monoclinic ZrO2 (P21/c), interstitial C, charge +1, spin 1/2, about C1 symmetry, nucleus: Zr with 7 O at 2.08 to 2.24 Å and 1 C at 2.39 Å, 2.39 Å from the atom with the most spin
functional: r2SCAN on HSE06 geometries
remark: this charge is never the stable one; the isotropic part is numerically unsure by about 3 MHz; the isotropic part lacks core polarization; in a test radical the isotropic part was over 25% off the all-electron value
isotropic component of the ⁹¹Zr hyperfine tensor: 25.0 MHz

ordered Hf₀.₅Zr₀.₅O₂ (Pc), V_Hf, polar orthorhombic phase, Hf and Zr in alternate (001) planes, charge -1, spin 1/2, about C1 symmetry, nucleus: Zr with 7 O at 2.07 to 2.42 Å, 3.26 Å from the atom with the most spin
functional: DD-PBE0 on HSE06 geometries
remark: the state is in doubt; the isotropic part is numerically unsure by about 3 MHz; the isotropic part lacks core polarization
isotropic component of the ⁹¹Zr hyperfine tensor: 3.13 MHz

diamond cubic Si, Zrᵢ, charge +1, spin 3/2, about Td symmetry, nucleus: Zr with 10 Si at 2.52 to 2.81 Å, part of the defect and with the most spin
functional: PBEsol on HSE06 geometries
remark: hardly checked against measurements for such a metal; much of the isotropic part may be the PAW potential's error; the isotropic part is numerically unsure by about 3 MHz; the orbital term is left out, and may be large; the isotropic part lacks core polarization
isotropic component of the ⁹¹Zr hyperfine tensor: 14.2 MHz